Simulation summary

HSE predicts that Ga3Al2P2Sb3 [R3m] (under biaxial strain of -0.5% in the (0001) plane) has a lattice constant a of 4.128 Å, a lattice constant c of 51.15 Å, a density of 4.556 g/cm³, a mean distance to the nearest neighbour of 2.479 Å, a shortest distance from P to its first shell of neighbours of 2.376 Å and a longest distance from P to its first shell of neighbours of 2.477 Å.
HISS+SOC predicts that Cd4Zn2Se5Te [P3m1] (at a pressure of 0.5 GPa) has a calculated smallest direct gap of 0.779 eV.